{"compound": "NaCl-type strontium selenide", "system": "N substitutional on Se, at the chemical potential limit most favorable to the defect", "method": "r2SCAN+rVV10 with HSE06 band edges", "charge-state +3 formation energy (EF at the VB maximum) [eV]": 1.14}
{"compound": "triclinic aluminium vanadate (AlVO4)", "space_group": "P-1", "system": "Al-on-vanadium antisite defect, Wyckoff position 2i (0.2, 0.1, 0.84), at the chemical potential limit that most favours the defect", "method": "r2SCAN with HSE06 band edges", "charge-state +1 formation energy (EF at the VB maximum) [eV]": 2.60, "charge-state -1 formation energy (EF at the VB maximum) [eV]": 5.55, "charge-state -2 formation energy (EF at the VB maximum) [eV]": 8.11}
{"compound": "fergusonite lanthanum niobate", "system": "Cr substitutional on Nb, at the chemical potential limit most favorable to the defect", "method": "r2SCAN with HSE06 band edges", "charge-state +1 formation energy (EF at the VB maximum) [eV]": -2.15, "charge-state 0 formation energy (EF at the VB maximum) [eV]": 0.37, "charge-state -1 formation energy (EF at the VB maximum) [eV]": 3.35, "charge-state -2 formation energy (EF at the VB maximum) [eV]": 7.49, "charge-state -3 formation energy (EF at the VB maximum) [eV]": 13.00}
{"compound": "orthorhombic CuMgVO4", "space_group": "Cmcm", "system": "vanadium-on-Mg antisite defect, at the chemical potential limit most favorable to the defect", "method": "r2SCAN with HSE06 band edges", "remark": "further charges may be stable", "charge-state +3 formation energy (EF at the VB maximum) [eV]": -0.40, "charge-state +2 formation energy (EF at the VB maximum) [eV]": -0.61, "charge-state +1 formation energy (EF at the VB maximum) [eV]": -0.09, "charge-state 0 formation energy (EF at the VB maximum) [eV]": 1.34, "charge-state -1 formation energy (EF at the VB maximum) [eV]": 4.07}
{"compound": "ZrO2", "space_group": "P42/nmc", "system": "interstitial W, in the growth that favours it most", "method": "r2SCAN with HSE06 band edges", "remark": "further charges may be stable", "charge-state +6 formation energy (EF at the VB maximum) [eV]": -14.10, "charge-state +5 formation energy (EF at the VB maximum) [eV]": -11.27, "charge-state +4 formation energy (EF at the VB maximum) [eV]": -8.54, "charge-state +3 formation energy (EF at the VB maximum) [eV]": -5.53, "charge-state +2 formation energy (EF at the VB maximum) [eV]": -2.60}
{"compound": "brannerite-type cadmium metavanadate", "system": "Si substitutional on vanadium, at the chemical potential limit most favorable to the defect", "method": "r2SCAN with HSE06 band edges", "charge-state +2 formation energy (EF at the VB maximum) [eV]": 0.42, "charge-state 0 formation energy (EF at the VB maximum) [eV]": 2.68, "charge-state -1 formation energy (EF at the VB maximum) [eV]": 3.98}
{"compound": "monoclinic La3AgO6", "space_group": "P2/m", "system": "Zr substitutional on La, 2n position, fractional coordinates 0.39, 0.5, 0.23, decomposition products as chemical reservoirs", "method": "r2SCAN with HSE06 band edges", "remark": "further charges may be stable", "charge-state +1 formation energy (EF at the VB maximum) [eV]": -0.30}
{"compound": "orthorhombic Te2SO7", "space_group": "Pmn2_1", "system": "Sn substitutional on Te, at the chemical potential limit most favorable to the defect", "method": "r2SCAN+rVV10 with HSE06 band edges", "remark": "further charges may be stable; The perfect crystal gains by a distortion that a defect or a carrier set off in another calculation, so it is probably unstable at 0 K, and these numbers are for the undistorted form", "charge-state 0 formation energy (EF at the VB maximum) [eV]": 0.50}
{"compound": "tetragonal Ba2InO3F", "space_group": "P4/nmm", "system": "Cl substitutional on O, 2c position, (x, y, z) = (0.25, 0.25, 0.92), growth chemical potentials minimizing the defect's E_form", "method": "r2SCAN with HSE06 band edges", "charge-state +1 formation energy (EF at the VB maximum) [eV]": -0.91}
{"compound": "cotunnite hafnia", "system": "vanadium substitutional on Hf, at the chemical potential limit most favorable to the defect", "method": "r2SCAN with HSE06 band edges", "charge-state +1 formation energy (EF at the VB maximum) [eV]": -0.14, "charge-state 0 formation energy (EF at the VB maximum) [eV]": 1.53, "charge-state -1 formation energy (EF at the VB maximum) [eV]": 3.87, "charge-state -2 formation energy (EF at the VB maximum) [eV]": 8.20}
{"compound": "tetragonal TiSn2O4", "space_group": "P4_2/mbc", "system": "Ti-on-Sn antisite defect, at the chemical potential limit most favorable to the defect", "method": "r2SCAN with HSE06 band edges", "remark": "further charges may be stable", "charge-state +2 formation energy (EF at the VB maximum) [eV]": -0.13}
{"compound": "Ba3W2O9", "space_group": "R-3c", "system": "interstitial Ba, in the growth that favours it most", "method": "r2SCAN with HSE06 band edges", "charge-state +2 formation energy (EF at the VB maximum) [eV]": -1.10, "charge-state 0 formation energy (EF at the VB maximum) [eV]": 6.98}
{"compound": "orthorhombic MgHf2O5", "space_group": "Cmcm", "system": "Hf-on-Mg antisite defect, at the chemical potential limit most favorable to the defect", "method": "r2SCAN with HSE06 band edges", "charge-state +2 formation energy (EF at the VB maximum) [eV]": -8.73, "charge-state +1 formation energy (EF at the VB maximum) [eV]": -3.21, "charge-state 0 formation energy (EF at the VB maximum) [eV]": 1.94, "charge-state -1 formation energy (EF at the VB maximum) [eV]": 7.32, "charge-state -2 formation energy (EF at the VB maximum) [eV]": 12.91, "charge-state -3 formation energy (EF at the VB maximum) [eV]": 19.09}
{"compound": "cubic iron diselenide (FeSe2)", "space_group": "Pa-3", "system": "Se vacancy defect, at the chemical potential limit most favorable to the defect", "method": "r2SCAN with HSE06 band edges", "charge-state +2 formation energy (EF at the VB maximum) [eV]": 0.56}
{"compound": "lithium niobate-type zinc metagermanate", "system": "Cl substitutional on O, at the chemical potential limit most favorable to the defect", "method": "r2SCAN with HSE06 band edges", "remark": "further charges may be stable", "charge-state +1 formation energy (EF at the VB maximum) [eV]": 0.13}
{"compound": "orthorhombic barium indate (Ba2In2O5)", "space_group": "Ima2", "system": "Mg substitutional on In, Wyckoff position 4b at (0.25, 0.56, 0.03), most favourable chemical potential limit for the defect", "method": "r2SCAN with HSE06 band edges", "charge-state 0 formation energy (EF at the VB maximum) [eV]": 1.14, "charge-state -1 formation energy (EF at the VB maximum) [eV]": 1.73}